Task: estimate the HSE06 result for an In atom (bonded to 4 O at 2.02 to 2.15 Å; 2.9 Å from the defect's centre; 2.5 Å into the amorphous InGa3Zn2O8 from the interface) at an O vacancy with added N (charge +4; spin moment 1 μB; at the interface) in a stack of a-HfO2/a-InGa3Zn2O8 stack (remark: one small model of the interface; includes a wider rearrangement of the stack; atoms move off their sites).
Answer: ground-state intrinsic atomic orbital charge q_IAO of In 1.21 e